Calculated properties

* t-zirconium dioxide(100), 9.1 Å film: LAK electron affinity 2.01 eV [experimental value: ZrO2 (phase not stated): electron affinity = 2.07 eV]
* ordered GeTe0.5Se0.5, two-dimensional (2D) nanosheet: HSE06 electron affinity 3.19 eV
* lonsdaleite (C) (P63/mmc), (0001) surface, 8.3 Å film, hydrogen-capped: r2SCAN surface energy relative to the bulk and H2 molecules -1.022 J/m²
* fluorite-type AuGa2(111), 7.2 Å film: PBE+D3(BJ) (remark: doubtful: it includes the strain energy of another functional's geometry) surface energy 0.96 J/m2